Simulation summary

According to r²SCAN+U, Ac2FeNiO6 (C2/m) has a volume of 12.3 Å³/atom.
At the PBE level, C8Cl2Rh4Y5 (Amm2) shows a volume of 17.3 Å³/atom.
At the r²SCAN+U level, FeRuBr6 (P312) shows a volume of 29.1 Å³/atom.
According to r2SCAN, F7RhZn (Imma) has a volume of 14.5 Å³/atom.
According to r2SCAN, trirutile Al2O6Te has a volume of 9.6 Å³/atom.
According to r2SCAN, Fe2P4Sr (I4/mmm) has a volume of 16.6 Å³/atom.
According to r2SCAN, Ga2Pt3Y (P6mm) has a volume of 17.7 Å³/atom.
According to r2SCAN, Cs2PbSn (C2/c) has a volume of 50.3 Å³/atom.